Ga3BP4 [R3m] by SCAN0 => calculated minimum vertical band gap 2.479 eV
half-Heusler GeHfPt [F$\bar{4}$3m, #216], +2.4% (111) biaxial strain by GLLB-SC => calculated minimum vertical band gap 1.085 eV
Cd2SeTe [P3m1] by hybrid DFT (HSE06) => calculated minimum vertical band gap 1.054 eV
ScAuS2 [R3m] by vdW-DF3-opt1 => calculated minimum vertical band gap 1.218 eV
Br$_{3}$ClS$_{4}$Ti$_{2}$ [P1, #1], at the lattice parameters of Hf$_{2}$S$_{4}$Br$_{3}$Cl by HSE06+D3(BJ) => calculated minimum vertical band gap 1.933 eV
I$_{3}$Li$_{6}$N [P$\bar{3}$m1, #164] by DD-RSH-CAM => calculated minimum vertical band gap 3.720 eV
N$_{6}$Zn [C2, #5], -0.8% (001) biaxial strain by hybrid DFT (HSE06) => calculated minimum vertical band gap 4.958 eV
Cu$_{2}$InO$_{4}$Sc [P2/m, #10], at the lattice parameters of Cu$_{2}$InAlO$_{4}$ by hybrid DFT (HSE06) => calculated minimum vertical band gap 3.248 eV
beta-Si3N4 [P63/m], +1.5% biaxial strain in the (0001) plane by TM => calculated minimum vertical band gap 4.663 eV [observed: unstrained Si3N4 (γ, spinel, Fd-3m): band gap 5.05 eV (direct)]
YGaF6 [Fm-3m] by hybrid DFT (HSE06) => calculated minimum vertical band gap 9.021 eV
AlCs$_{2}$F$_{5}$ [P4/mmm, #123] by MS0 => calculated minimum vertical band gap 6.615 eV
In2Ga3As2Sb3 [Imm2] by M06 => calculated minimum vertical band gap 0.543 eV